## m-HfO2, Ca–Li defect pair (Ca_Hf–Li_i), charge 0, spin 1/2, about C1 symmetry, nucleus: Hf with 7 O at 2.04 to 2.24 Å, 3.43 Å from the atom with the most spin
r2SCAN on HSE06 geometries results
remark: this charge is never the stable one; the isotropic part lacks core polarization
¹⁷⁷Hf Fermi contact hyperfine interaction: -9.95 MHz
¹⁷⁷Hf dipolar HFC A_dip (A∥ = A_iso + 2A_dip): 0.32 MHz